LiHgC12 (P6/mmm, #191) was studied in DFT (PBE), where its density of states within about 0.4 eV of the Fermi energy equals 0.133 states/eV per atom, its second-order elastic constant C11 equals 576.1 GPa, its second-order elastic constant C12 equals 93.62 GPa, its second-order elastic constant C13 equals -0.06 GPa, its second-order elastic constant C33 equals 2.02 GPa and its second-order elastic constant C44 equals 0.09 GPa.
ordered Sn0.125Si0.875 (Amm2, #38) was studied in HSE06 hybrid DFT, where its calculated lowest direct bandgap equals 0.877 eV.
CdMgSSe (P3m1) (+1% biaxial strain in the (11-20) plane) was studied in rSCAN, where its hole effective mass (harmonic mean over directions) equals 0.475 m0.
Within GFN1-xTB (tight binding), PbGe11 (P3m1, #156) is found to have a density of states within about 0.4 eV of the Fermi energy of 0.125 states/eV per atom, a Hill-averaged shear modulus GH of 25.10 GPa, a Young's modulus E in the Hill approximation of 66.62 GPa, a second-order elastic constant C11 of 96.95 GPa, a second-order elastic constant C12 of 50.45 GPa and a second-order elastic constant C13 of 42.34 GPa.